| compound | symmetry | system | method | remark | result | lab value |
|---|---|---|---|---|---|---|
| Li4SrSe2Br2 | P4/mmm | on the lattice of Li4SrSe2I2 | PBE0@PBE | - | calculated band gap 4.29 eV | - |
| tetragonal ordered InAs₀.₂₅Sb₀.₇₅ | P-4m2 | under 2 GPa pressure | GGA-PBE | without LO-TO splitting | highest zone-center phonon 194 cm⁻¹ | - |
| eta-AuSn₄ | Ccce | - | r²SCAN | - | formation energy 0.02 eV per atom | AuSn4 (η, PtSn4 type, Aea2): formation enthalpy = -39.5 kJ/mol |
| Cl₂NiO₂Sn | - | sheet, εxx = +1.5%, other strain components zero, x ∥ shortest lattice vector | GGA-PBE | doubtful: the k-mesh, or the interpolation on it, may be too coarse | magnetic moment 0.34 μB per atom | - |
| berlinite (AlPO4) | P3221 | -3% uniaxial strain along [11-20] | GGA-PBEsol | - | mean transverse strain 0.398 % | - |
| Ge3Pb5O8 | Imm2 | - | vdW-DF-C09 | - | calculated band gap 0.73 eV | - |
| monoclinic PtS₄Sn | P2/m | (100) plane strained biaxially by +1% | GW (G0W0@PBE) | - | calculated band gap 1.40 eV | - |
| cubic FeHfO₆Sr₂ | Fm-3m | (001) plane strained biaxially by +1.6% | AM05 | - | density of states within about 0.2 eV of the Fermi level 0.408 states/eV per atom; spin polarisation near the Fermi level -94.34 %; largest spin moment on one atom 1.750 μB | - |